Compound & System & Method & Remark & Quadrupole coupling C_Q of ⁷¹Ga [MHz] \\
\hline
amorphous InGaZnO4 (cooled at 3 K/ps) & Ga atom (bonded to 4 O; 3.12 Å from the defect) at an O vacancy holding one H (charge +1; as H on metal; the missing O was bonded to 2 In and 1 Zn; nearest metals Zn at 2.1 Å, In at 2.1 Å, In at 2.1 Å, Ga at 3.0 Å and Zn at 3.5 Å) & LAK on r²SCAN geometries & such values missed their lab check; a learned potential made the glass & -20.9 \\